monoclinic Mn3FeNi6 (C2/m, monoclinic) by r2SCAN → net magnetization 0.94 Bohr magnetons per atom
Ti2V8O15 (C2/c), (001) surface by r2SCAN → electron work function 3.80 eV
orthorhombic Ca2ReC2 (Pnma, orthorhombic) by r2SCAN → lowest principal value of ρe-ph at room temperature from the r2SCAN functional 17.03 μΩ·cm, ratio of the largest to the smallest principal resistivity calculated with r2SCAN 111.95, phonon contribution to the resistivity at 77 K (Ziman formula, r2SCAN meta-GGA) 6.02 μΩ·cm, phonon-limited temperature coefficient of resistivity α (r2SCAN, 300 K) 0.422 % per K, τ_Drude (300 K, r2SCAN) 42.7 fs, r2SCAN plasma frequency 1.51 eV
monoclinic NaW2O4I4Cl (Cc, monoclinic) by r2SCAN+rVV10 → mass density 5.56 g cm⁻³, signed distance to the hull of all other phases (positive above) 35 meV atom⁻¹, atomization energy per atom 4.49 eV per atom, density of states at the Fermi level 0.07 per eV per atom
rhombohedral CaAl2Sb2 (R-3m, rhombohedral), (10-14) surface plane by r2SCAN+rVV10 → E_vac − E_VBM 3.56 eV
Cs2CuVO5 (P21/m) by r2SCANh → E_form -1.89 eV per atom
monoclinic Ga2Se5 (C2, monoclinic) by r2SCAN+rVV10 → mass density 5.03 g cm⁻³, atomization energy per atom 3.26 eV per atom
trigonal Ba2H3I (P-3m1, trigonal) by r2SCAN → E_form -1.06 eV per atom
orthorhombic copper scandium oxide (Pna21, orthorhombic) by TASK → TASK-calculated energy separation between the lowest direct gap and the fundamental gap 0.15 eV
Ti2FeNiSb2 (I-42d) by LAK → E_form -0.40 eV per atom
orthorhombic VReN4H4 (Pmma, orthorhombic) by r2SCAN+rVV10 → E_form -0.56 eV per atom
orthorhombic SrZn2O3 (Imm2, orthorhombic) by r2SCAN → hydrostatic piezoelectric strain constant 18.1 pC/N, algebraically smallest principal piezoelectric strain constant under a polar-axis field -17.8 pC/N, largest shear component of the piezoelectric tensor dij 45.1 pC/N, largest squared coupling factor of the thickness-shear mode 37.4 %
triclinic La5Mo4O16 (P1, triclinic) by r2SCAN+U → calculated energy band gap 1.27 eV
monoclinic RhSbAs (P21/c, monoclinic), (11-1) surface plane by r2SCAN → surface energy 1.28 J/m2
monoclinic Ti3Sn11O7 (C2/m, monoclinic) by r2SCAN → V/N 19.7 Å³ per atom
monoclinic K4TaNb3O8F8 (P2/c, monoclinic) by HSE06, on the structure from r2SCANh → high-frequency dielectric constant (HSE06) 2.98